Computed values

Compound  Case  Functional  Remark  Average length of the bonds undergoing the stretching vibration [Å]
α-cristobalite SiO₂(101) slab bearing 4.9 single silanols (≡Si-OH) per square nanometer of surface  band of the antisymmetric Si-C stretch of CH3 bonded to Si (mixed with the rock of CH3 bonded to Si; skeletal bend at Si bonded to two C and two O; one mode per cell) at the reacting site after the step O-H* + SiMe3(OMe) → O-SiMe2(OMe)* + CH4, lateral cell size 1.6 nm²  rev-vdW-DF2  the product may have lower forms  1.856